Simulation summary

compound & symmetry & case & functional & density of states within about 0.2 eV of the Fermi level [states/eV per atom] \\
\hline
Ag1 Cu1 Se6 & C2/m, #12 & +2% biaxial strain in the (100) plane & r²SCAN-L & 0.344 \\
Au2 In3 Sb2 & Fmm2, #42 & at 6 GPa & N12 & 0.393 \\